DFT results

OH-terminated amorphous SiO2 (4.1 OH nm⁻²), reaction O-H* + O-Ti(C5H5)(NMe2)2* → (O)2Ti(C5H5)(NMe2)* + HNMe2 (later ligand exchange; following O-H* + TiCp(NMe2)3 → O-Ti(C5H5)(NMe2)2* + HNMe2; the grafted Ti is bonded to one O of the surface), 1.45 nm² surface cell
functional: transition-state theory on RPBE//r2SCAN+rVV10
remark: r2SCAN+rVV10 missed its lab check on barriers; one patch of a glass that a learned potential made
common logarithm of the barrier-crossing rate coefficient in s⁻¹ at 100 °C: 8.0
common logarithm of the barrier-crossing rate coefficient in s⁻¹ at 200 °C: 9.0
common logarithm of the barrier-crossing rate coefficient in s⁻¹ at 300 °C: 9.6
common logarithm of the barrier-crossing rate coefficient in s⁻¹ at 400 °C: 10.1